Calculated properties

[r2SCAN+rVV10 on rescaled rev-vdW-DF2 geometries] O diffusion into the Al-terminated γ-TiAl(110) surface, indices of the four-atom cell, the most weakly bound atom of an adsorbed layer of 4.4 O atoms/nm² (3 per cell), with the others left on the surface, from its most stable site up to 2.15 Å deep to that 2.15 to 5 Å deep (remark: not checked against measurements; the slab may have a lower magnetic state; the shallow and deep sites lie at nearly one depth; not the effective barrier, as the route passes a lower minimum that would trap the atom): energy of the saddle point relative to the starting site, without zero-point energy = 1.04 eV
[LAK on r2SCAN+rVV10 geometries] 2H-MoTe₂ (P63/mmc) with a substitutional Zr_Mo density of 5.4×10²⁰ cm⁻³ (4.17% of the Mo sublattice), bulk layered material, dopants in the neutral charge state, periodically repeated, pristine-host r2SCAN+rVV10 cell, C2v (mm2) point symmetry at the dopant site, without SOC (remark: not checked against measurements; another form is close in energy, and other methods may prefer it; the valence band edge is ill-defined): calculated minority-spin in-gap impurity band centroid above the valence band edge = 0.29 eV, calculated lower edge of the minority-spin impurity band in the gap relative to the VBM = 0.24 eV, calculated energy above E_v of the top of the minority-spin impurity band in the band gap = 0.36 eV, filling fraction of the minority-spin dopant-induced band in the bandgap = 0.0 %, Zr contribution to the minority-spin impurity band in the band gap = 8 %, contribution of the atoms neighboring Zr to the minority-spin in-gap impurity band = 7 %
[r2SCAN ΔSCF on HSE06 geometries] orthorhombic Hf₀.₅Zr₀.₅O₂(100) film on an amorphous SiO₂ substrate, Hf atom (bonded to 6 O at 2.02 to 2.16 Å; 2.3 Å from the defect's centre; 6.5 Å into the orthorhombic Hf0.5Zr0.5O2 from the interface) at an O vacancy (charge +2; 5.9 Å into the orthorhombic Hf0.5Zr0.5O2 from the interface) in a stack (remark: atoms' shifts narrowly missed their lab check; one small model of the interface; the alloy is an ordered stand-in; the frozen core made Hf's shifts 21% too large in test molecules): chemical shift of the Hf 4f line relative to its mean in defect-free orthorhombic Hf₀.₅Zr₀.₅O₂ = 0.32 eV
[PBEsol on r2SCAN geometries] orthorhombic TiSi₂ (space group #63), vacancy-mediated migration of Au, replacing silicon, paired with a silicon vacancy, with a < c < b (remark: not checked against measurements; activation energies built on it missed their lab check): activation energy for migration within the (010) plane = 1.00 eV, upper bound on the 3D migration barrier = 2.34 eV, E_saddle,max (solute hops) − E_min (solute–vacancy pair) = 1.00 eV
[ωB97M-V/SMD//B3LYP-D4] the aqueous cleavage of the Si-N bond of Si(NHSiH3)2(NH2)-NH2 (a cluster model of silicon nitride) by two HF, 3 further explicit waters, etchant at 1 mol/L, its parts already together, associative path (remark: this method missed its lab check): electronic energy change from the isolated reactants to the product complex = -187.0 kJ/mol
[DLPNO-CCSD(T)/CBS//B3LYP-D4 plus ωB97M-V/SMD solvation] the aqueous cleavage of the Si-C bond of SiF3-CH2CH2SiH3 (a cluster model of SiC or SiCO) by F⁻, 3 further explicit waters, etchant at 1 mol/L, associative path (remark: this method missed its lab check; the change with temperature is unreliable): per-bond log10 TST rate (rate in s⁻¹) for 1 M etchant at T = 80 °C = -8.3
[r2SCAN+rVV10] SiMe3Cl adsorbed on hydroxylated α-Al2O3(1-102), with 4.1 terminal OH and 4.1 bridging OH per nm², undissociated, 0.82 molecules/nm² (remark: at best metastable, as a reacted form is lower in r2SCAN+rVV10): E_def(surface) = 0.21 eV, molecular deformation energy on adsorption = 0.06 eV, adsorbate-slab interaction energy, excluding deformation energies = -0.83 eV, dispersion component of the adsorption energy from the nonlocal correlation functional = -0.42 eV
[PBEsol on rescaled r2SCAN geometries] excess sulfur atom in a-TiSi, one supercell, lowest-energy site, neighbors Ti 2.39, Ti 2.41, Ti 2.45, Ti 2.46, Ti 2.46, Ti 2.48 Å, no zero-point energy (remark: not checked against measurements; a site's energy may be too low, if the glass itself settled; a most stable site has a host atom moved to another place, and a lower one may have been missed; a learned potential made the glass): solution energy E_sol at the lowest-energy site (per atom, referenced to triplet S₂ gas) = -2.57 eV
[ωB97X-D3(BJ)] initial complex formed between Hf(OH)₂I₂ and H₂O in the gas phase before protolytic cleavage to Hf(OH)₃I and HI, 2S+1 = 1: H–I separation for the bond created by the reaction = 2.83 Å, Mayer bond order of the new H–I bond made by the reaction = 0.03
[DFT-r2SCAN] GaSb (F-43m) with Ge on 6.25% of the Ga sites (1.1×10²¹ cm⁻³), periodic array of neutral dopants, at the undoped r2SCAN+rVV10 lattice, no spin-orbit coupling (remark: not checked against measurements): L-valley offset from the conduction band edge in the undoped material = 0.195 eV, conduction valley shift (E_L − E_c)_doped − (E_L − E_c)_undoped = 0.130 eV, energy of the Δ valley (0.81 of the way from Γ to X) above the conduction band minimum in the undoped host = 0.559 eV, doped-minus-undoped energy of the conduction valley at fraction 0.81 along Γ–X, each referenced to its own band edge = 0.074 eV
[PBEsol ΔSCF on r2SCAN+rVV10 geometries] am-HfO₂ with a surface OH concentration of 6.7 per nm², Cl atom (bonded to Hf of the surface) of reacted SiMeCl3 (split into CH3Cl2Si (on O) and Cl (on Hf)), surface coverage 0.84 nm⁻² (remark: its lab check passed, but had no case like this; one small patch, and a learned potential made the glass; other products may be lower): BE(Cl 2p3/2) relative to E_vac of the surface prior to adsorption (single-line experimental calibration) = 202.15 eV
[HSE06 on r2SCAN geometries] amorphous oxide of In and Ga in the atomic ratio 3:1, O atom (bonded to 4 In; 3.41 Å from the defect) at an O vacancy with one H 2.6 Å away (charge -1; as H on metal; the missing O was bonded to 3 In; the metals nearest to the vacant site are In at 1.6 Å, In at 2.2 Å, In at 2.5 Å, In at 2.8 Å and Ga at 3.0 Å) (remark: such values missed their lab check; a learned potential made the glass; it may ionize in a larger cell; metals trap two of the electrons, and in HSE06 such forms are almost never as stable as charge +1): ¹⁷O C_Q = -1.64 MHz
[DFT-r2SCAN] amorphous indium gallium zinc oxide with an atomic ratio of In:Ga:Zn = 1:2:1, O atom (bonded to 1 Ga and 2 Zn; 3.04 Å from the defect) at an O vacancy holding one H (charge +1; as H on metal; the missing O was bonded to 1 In and 2 Ga; nearest metals Ga at 1.7 Å, In at 2.7 Å, Ga at 2.9 Å, Ga at 3.0 Å and Zn at 3.1 Å) (remark: such values missed their lab check; a learned potential made the glass): ¹⁷O C_Q = 5.08 MHz, quadrupolar asymmetry parameter η_Q = 0.58
[DFT-r2SCAN] ZrN (space group Fm-3m), under a constant hydrostatic pressure of 8 GPa, in tension along [100], other stresses relaxed, stress and strain counted from the hydrostatic state (remark: past the first instability in r2SCAN): smallest Christoffel matrix eigenvalue ρv² over all directions at 10% tensile strain = 74.8 GPa, smallest Christoffel matrix eigenvalue ρv² over all directions at 12.5% tensile strain = 21.8 GPa
[one-shot HSE06 on r2SCAN+rVV10 orbitals and geometries] freestanding ZnO thin film with (100) surfaces and 8 cation layers derived from the Fm-3m rocksalt structure, 2 adsorbed H₂O per face in a 2×2 cell (36 Å²) (remark: not checked against measurements; sensitive to the arrangement of H; the k-mesh can miss a band edge): mean ionization potential (IP) of the top and bottom surfaces = 6.20 eV, mean of the top- and bottom-surface EAs = 3.33 eV, calculated band-gap energy (counting any surface states) = 2.87 eV
[TASK] substitutional In on an Al site near the amorphous Al₂O₃/amorphous InGa₃Zn₂O₈ interface, 5.2 Å deep in the a-Al₂O₃ layer measured from interface 1, bonded to 6 O (remark: one site in one model; shallow levels aren't counted; a stable charge may be missing): stable charge state q for any E_F in the a-InGa₃Zn₂O₈ gap = 0.00 e
[DFT-HSE06] rutile SnO₂ (space group #136), V(Sn)-mediated Ta(Sn) diffusion, path: the lowest for long-range travel along one line, charge -3 (remark: not checked against measurements): migration barrier = 3.85 eV, migration volume (positive if pressure raises the barrier) = 2.6 Å3, dE_m/dε for in-plane biaxial strain, (001) plane (ε > 0 in tension) = -83 meV/%, lowest (signed) strain coefficient of the migration energy among orientations, under uniaxial tension along [100] = -89 meV/%, max. dE_m/dε over orientations (uniaxial stress ∥ [100], tensile ε > 0) = 55 meV/%
[DD-PBE0 on HSE06 geometries] diamond cubic Si (space group Fd-3m), Au on Si's site next to interstitial Mn, charge +1, spin 3/2, about C3v symmetry, nucleus: Si with 4 Si at 2.34 to 2.42 Å and 1 Mn at 2.51 Å, 2.51 Å from the atom with the most spin, mean of 3 alike (remark: may be spin-contaminated; sensitive to the k-mesh): integrated spin magnetization in the atom's Voronoi volume = 0.063 electrons
[LC-ωPBE-D3(BJ)/SMD//B3LYP-D4] two-HF pathway for Si–O cleavage in the Si(OSiH₃)₂(OH)-OH model of SiO₂ in aqueous solution, microsolvated by 3 additional H2O, c(preassociated etchant) = 1 mol/L, associative path (remark: this method missed its lab check; in ωB97M-V/SMD it lies below a neighboring minimum, so is no barrier from that side): Gibbs energy ΔG of transition state 2 (transfer of hydrogen) relative to the infinitely separated reactants at 25 °C = 50.1 kJ/mol
[harmonic transition-state theory on RPBE//rev-vdW-DF2] reaction SiN(CH3)2* → N(CH3)2* + Si* on Ni/Si-terminated NiSi(010) (axes b < a < c): log10 k_fwd (s⁻¹) at 200 °C = 12.1, log10 k_fwd (s⁻¹) at 300 °C = 12.4, log10 k_fwd (s⁻¹) at 400 °C = 12.5, log10 of the backward rate constant in site⁻¹ s⁻¹ at 300 °C and unit coverages = 12.8
[r2SCAN on r2SCAN+rVV10 geometries] unpassivated germanium (100) in the p(2×2) tilted-dimer structure, N atom (in C2H6N; bonded to 2 C, and to Ge of the surface) of the adsorbed product of the step Hf(NMe2)3* → Hf(NMe2)2* + NMe2* (earlier: Hf(NMe2)4 dissociates at its bond to NMe2), surface coverage 0.78 nm⁻² (remark: the product may have lower forms): Bader effective charge of nitrogen in the ground state = -1.24 e, q_Bader(N) with the core hole (hole charge included) = -1.20 e, adsorbate's uptake of Bader electrons in response to core ionisation (overstates the charge transfer) = 0.32
[LDA on r2SCAN+rVV10 geometries] short-circuited Ru(0001)/ZrO₂(111)/Ru(0001) capacitor with a polar Pca2_1 film, 6 cation planes thick, hcp Ru strained to fit the film, abrupt single-domain model, polarization counted from cubic fluorite, with 1/2 O added and 1/2 H added for each outermost cation at its top interface (remark: not checked against measurements): Δ[(φ_n,top + φ_n,bottom)/2] between polarization states (up − down) = 0.07 eV, up-polarity energy with respect to down polarity = -0.50 J/m2
[LAK ΔSCF on r2SCAN geometries] amorphous oxide of In and Zn in the atomic ratio 2:1, metal with a share of the trapped electrons at an O vacancy holding one H (charge -1; with two electrons trapped on metals) (remark: not checked against measurements; a learned potential made the glass; without the cell's charged background, about 0.2 eV higher per unit of positive charge; most sites may ionize in a larger cell; some sites aren't minima in HSE06; some sites include a lasting rearrangement of the glass; most sites are probably less stable than at charge +1): Zn 2p core-level shift (CLS) averaged over 5 Zn sites and referenced to the mean Zn binding energy in the defect-free film = -0.15 eV, Zn 2p XPS binding-energy shift from the element's average in the defect-free film (lowest of 5 sites occupied by Zn) = -0.51 eV, Zn 2p chemical shift with respect to the average Zn 2p binding energy in the defect-free film, highest of 5 sites where that atom is zinc = 0.26 eV
[HSE06 ΔSCF on r2SCAN+rVV10 geometries] hydroxylated monoclinic ZrO2(001), with 7.5 bridging OH per nm², Si atom (in C3H9Si; bonded to 3 C, and to O of the surface) of the adsorbed product of the step O-H* + SiMe3(NMe2) → O-SiMe3* + HNMe2, coverage 0.93 per nm² (remark: not checked against measurements; the product may have lower forms): Si 2p3/2 XPS chemical shift vs. Si bonded to N and 3 C in gas-phase DMATMS = -0.33 eV